DFT-PBEsol run on Ag2 Cd1 S4 Si1 (I-42m) finished: formation energy = -0.5 eV per atom
r2SCAN+D3(BJ) run on Br2 Cl2 In3 O4 Sc1 (Fmm2) finished: mean atomic volume = 20 Å^3/atom
DFT-r2SCAN run on C6 Ti5 Zr1 (P-3m1) finished: mean atomic volume = 11 Å^3/atom
DFT-PBEsol run on Cd1 Pt2 Sc1 (I-4m2), fixed ScPt2In cell finished: in-plane ρλ product = 14.56 10⁻¹⁶ Ω m², ρ0 × λ (∥ c) = 15.88 10⁻¹⁶ Ω m²